Computed values

* BN (space group F-43m), vacancy of B next to interstitial H, charge -1, spin 1/2, about Cs symmetry, nucleus: B with 4 N at 1.53 to 1.58 Å, 1.53 Å from the atom with the most spin, mean of 2 alike: r2SCAN on HSE06 geometries (remark: in a test radical the isotropic part was over 25% off the all-electron value) isotropic ¹¹B hyperfine coupling constant -19.9 MHz, ¹¹B anisotropic hyperfine constant b (A∥ = a + 2b) 2.59 MHz